initially bare amorphous Al2O3, after adsorbing 5.4 HF per nm², 1.11 nm² cell / r2SCAN+rVV10 (remark: a rebuilt layer, which a real surface needn't reach; from a provisional projection; one patch of a glass that a learned potential made; the slab may be too thin) / mean F-Al ICOHP for added F bonded to 2 Al -3.97 eV / ICOBI bond index of the F–Al bonds, averaged over added F with Al coordination number 2 0.28